Task: estimate the DFT-PBEsol result for La₂AgP₂O (space group C2/m, #12).
Answer: minimum optical phonon frequency ω_min at the Γ point (imaginary modes negative) 51.62 cm^-1

Q: What does HSE12 give for InGa₃P₃As (space group Pm, #6)?
A: The harmonic average of the effective mass of holes over crystal directions is 0.249 m0.